{"formula": "Cd2Hg2ZnS5", "sg": "I-4m2", "xc": "MACE-MPA-0 (machine-learned potential)", "volume per atom [Å^3/atom]": 25.3}
{"formula": "Zn2InNO2", "sg": "Cmc21", "xc": "DFT-r2SCAN", "volume per atom [Å^3/atom]": 13.0}
{"formula": "LiMgLaPd2", "sg": "I-4m2", "case": "+0.8% uniaxial strain along [100]", "xc": "DFT-PBEsol", "volume per atom [Å^3/atom]": 19.9}
{"formula": "Ta2MoSi", "sg": "Ama2", "xc": "DFT-r2SCAN", "remark": "doubtful", "e-ph coupling constant": 0.318, "electron mean free path λ (300 K) [nm]": 4.463}
{"formula": "In4N2PSb", "sg": "P3m1", "xc": "DFT-r2SCAN", "volume per atom [Å^3/atom]": 22.1}
{"formula": "Pb2Cd2S3Te", "sg": "Pm", "case": "+1.5% uniaxial strain parallel to [010]", "xc": "DFT-PBEsol", "E_strained − E_unstrained [meV per atom]": 0.707, "uniaxial tensile stress (negative in compression) [GPa]": 0.513}
{"formula": "Li7TaO6", "sg": "R3", "case": "uniaxial [0001] strain of +2.4%, laterally clamped", "xc": "DFT-r2SCAN", "lowest zone-center optical phonon frequency (negative if imaginary) [cm⁻¹]": 185.5, "mean high-frequency relative permittivity": 3.231, "zero-frequency electronic refractive index (directional average)": 1.798, "birefringence (ne − no)": 0.054}
{"formula": "Y2CuO2", "sg": "I4/mmm", "xc": "DFT-HSE06", "elastic constant C33 [GPa]": 128.4, "elastic constant C44 [GPa]": 13.04, "Voigt-Reuss-Hill Poisson ratio ν_VRH": 0.317}